Relaxed structures from a DFT study of the reaction Ni(CO)4* → Ni(CO)3* + CO* on Si-terminated NiSi2(111) precovered with 5.2 I per nm²

They can include metastable forms and reference structures, such as a clean host or a free molecule. Learned potentials proposed many of the starting structures, and made any amorphous part.

A slab (I6Ni36Si72), relaxed in rev-vdW-DF2 with the first 54 atoms held:
114
Lattice="11.5344 0 0 -5.7672 9.9891 0 0 0 30" pbc="T T F"
Si 0 2.22 6
Si 3.845 2.22 6
Si 7.69 2.22 6
Si -1.922 5.55 6
Si 1.922 5.55 6
Si 5.767 5.55 6
Si -3.845 8.879 6
Si 0 8.879 6
Si 3.845 8.879 6
Ni 1.922 1.11 6.785
Ni 5.767 1.11 6.785
Ni 9.612 1.11 6.785
Ni 0 4.44 6.785
Ni 3.845 4.44 6.785
Ni 7.69 4.44 6.785
Ni -1.922 7.769 6.785
Ni 1.922 7.769 6.785
Ni 5.767 7.769 6.785
Si 0 0 7.57
Si 3.845 0 7.57
Si 7.69 0 7.57
Si -1.922 3.33 7.57
Si 1.922 3.33 7.57
Si 5.767 3.33 7.57
Si -3.845 6.659 7.57
Si 0 6.659 7.57
Si 3.845 6.659 7.57
Si 1.922 1.11 9.139
Si 5.767 1.11 9.139
Si 9.612 1.11 9.139
Si 0 4.44 9.139
Si 3.845 4.44 9.139
Si 7.69 4.44 9.139
Si -1.922 7.769 9.139
Si 1.922 7.769 9.139
Si 5.767 7.769 9.139
Ni 0 0 9.924
Ni 3.845 0 9.924
Ni 7.69 0 9.924
Ni -1.922 3.33 9.924
Ni 1.922 3.33 9.924
Ni 5.767 3.33 9.924
Ni -3.845 6.659 9.924
Ni 0 6.659 9.924
Ni 3.845 6.659 9.924
Si 0 2.22 10.709
Si 3.845 2.22 10.709
Si 7.69 2.22 10.709
Si -1.922 5.55 10.709
Si 1.922 5.55 10.709
Si 5.767 5.55 10.709
Si -3.845 8.879 10.709
Si 0 8.879 10.709
Si 3.845 8.879 10.709
Si -1.889 3.327 12.282
Si 1.964 3.314 12.29
Si 5.803 3.304 12.281
Si -3.832 6.642 12.282
Si 0.028 6.644 12.297
Si 3.871 6.644 12.299
Si -5.744 9.982 12.29
Si -1.898 9.962 12.288
Si 1.951 9.975 12.297
Ni 0.038 2.217 13.034
Ni 3.885 2.188 13.035
Ni 7.741 2.211 13.047
Ni -1.908 5.548 13.047
Ni 1.955 5.529 13.047
Ni 5.789 5.512 13.049
Ni -3.829 8.86 13.034
Ni 0.026 8.861 13.047
Ni 3.875 8.87 13.046
Si 1.953 1.092 13.827
Si 5.817 1.093 13.831
Si 0.019 4.438 13.831
Si 5.789 7.738 13.829
Si 9.658 1.095 13.858
Si 3.867 4.407 13.858
Si 7.721 4.423 13.877
Si -1.898 7.765 13.858
Si 1.953 7.753 13.855
Si 0.071 2.237 15.463
Si 3.922 2.152 15.461
Si 7.782 2.198 15.462
Si 1.978 5.52 15.51
Si 5.796 5.481 15.46
Si -1.901 5.559 15.461
Si -3.847 8.848 15.463
Si 0.042 8.847 15.511
Si 3.891 8.86 15.509
Ni 1.972 1.082 16.076
Ni 5.877 1.078 16.091
Ni 9.719 1.096 16.132
Ni 3.877 4.356 16.134
Ni 0.023 4.466 16.089
Ni 1.972 7.742 16.121
Ni 5.782 7.692 16.088
Ni -1.914 7.783 16.134
Ni 7.739 4.412 16.181
Si -1.853 3.311 16.918
Si 5.809 3.28 16.921
Si -3.814 6.647 16.92
Si 3.899 0.02 16.964
Si 1.926 3.283 16.965
Si 3.875 6.595 16.978
Si 0.027 6.666 16.979
Si -5.681 9.934 16.962
Si 2.013 9.964 16.98
I 8.049 0.22 19.449
I 4.175 0.571 19.384
I 1.305 3.249 19.383
I 3.951 6.239 19.447
I -0.316 6.783 19.448
I -5.343 9.413 19.381
